DFT results

rev-vdW-DF2 predicts that K2Pd3Te4 (space group Fmmm) has a calculated gap between filled and empty levels of 0.109 eV.

r2SCAN gives a neutral Sr-on-Ba antisite in Ba6Sr2Pd (space group Fm-3m) (36-atom cell) a calculated gap between filled and empty levels of 0.000 eV.

r2SCAN predicts that a neutral N interstitial (N<sub>i</sub>) in chromium dinitride (CrN<sub>2</sub>) (space group P-6m2) (supercell size: 36 atoms) has a calculated gap between filled and empty levels of 0.168 eV.

SG4 gives rock-salt lead selenide a calculated gap between filled and empty levels of 0.117 eV.

DD-RSH-CAM gives a F-for-Cl substitution (FCl) (2-fold site) in H<sub>8</sub>CdCuO<sub>4</sub>Cl<sub>4</sub> (space group P-1) (substitution level 1/12) a calculated gap between filled and empty levels of 6.533 eV, a net spin moment of the cell of 3 μB and a largest spin moment on one atom of 0.896 μB.

HISS predicts that a neutral Sb vacancy (VSb) (4-fold site) in RbMg<sub>4</sub>Sb<sub>3</sub> (space group P4/mmm) (supercell size: 32 atoms) has a calculated gap between filled and empty levels of 0.000 eV and a largest spin moment on one atom of 0.083 μB.

LDA predicts that stannite Cu2CdSnS4 (space group I-42m) has a calculated gap between filled and empty levels of 0.021 eV.

N12 predicts that Si substituting for Ga in In2Ga2AlSb5 (space group I-4m2) (1 in 6) has a calculated gap between filled and empty levels of 0.000 eV.

PBEsol gives an Ir-for-Si substitution (IrSi) in C40 chromium disilicide (space group P6<sub>2</sub>22) (substitution level 1/18) a calculated gap between filled and empty levels of 0.000 eV.

DD-PBE0 predicts that a Br-for-Se substitution (BrSe) (site 3 of 4) in Li<sub>2</sub>ZnGeSe<sub>4</sub> (space group Pc) (substitution level 1/16) has a calculated gap between filled and empty levels of 1.369 eV, a net spin moment of the cell of 1 μB and a largest spin moment on one atom of 0.237 μB.

HSE06 predicts that an Er-for-Sc substitution (ErSc) in orthorhombic perovskite scandium aluminate (substitution level 1/8) has a calculated gap between filled and empty levels of 6.566 eV, a net spin moment of the cell of 3 μB and a largest spin moment on one atom of 2.958 μB.

DD-RSH-CAM predicts that a Sn-for-P substitution (SnP) in ordered AlP<sub>0.8</sub>Sb<sub>0.2</sub> (space group I-4) (substitution level 1/16) has a calculated gap between filled and empty levels of 0.796 eV, a net spin moment of the cell of 1 μB and a largest spin moment on one atom of 0.202 μB.